{"formula": "Ge4C", "sg": "No. 160", "xc": "r2SCAN+SOC", "density of states N(E) averaged over approximately E_F ± 0.2 eV [states/eV per atom]": 0.092}
{"formula": "Ge2W", "sg": "I4/mmm", "xc": "HISS", "density of states N(E) averaged over approximately E_F ± 0.2 eV [states/eV per atom]": 0.083}
{"formula": "BaPdSnSi2", "sg": "No. 107", "case": "strained +4.5% in shear between [001] and [110]", "xc": "LAK", "density of states N(E) averaged over approximately E_F ± 0.2 eV [states/eV per atom]": 0.345}
{"formula": "Pd", "sg": "Fm-3m", "xc": "HSE", "density of states N(E) averaged over approximately E_F ± 0.2 eV [states/eV per atom]": 1.494, "average band velocity magnitude at E_F [10⁵ m/s]": 3.750}